First-principles data

monoclinic zirconium(IV) oxide (P21/c), O(i) defect, charge -1, spin 1/2, about C1 symmetry, nucleus: Zr with 8 O at 2.07 to 2.36 Å, 2.21 Å from the atom with the most spin; HSE06 (remark: this charge is never the stable one; the isotropic part is numerically unsure by about 3 MHz; the isotropic part lacks core polarization); isotropic component of the ⁹¹Zr hyperfine tensor 12.5 MHz
monoclinic HfZrO4 (hafnium zirconate) (Pc), V(Hf) defect, polar orthorhombic phase, Hf and Zr in alternate (001) planes, charge -1, spin 1/2, about C1 symmetry, nucleus: Zr with 7 O at 1.98 to 2.29 Å, 4.63 Å from the atom with the most spin; PBEsol on HSE06 geometries (remark: the state is in doubt; the isotropic part is numerically unsure by about 3 MHz; the isotropic part lacks core polarization); isotropic component of the ⁹¹Zr hyperfine tensor 0.75 MHz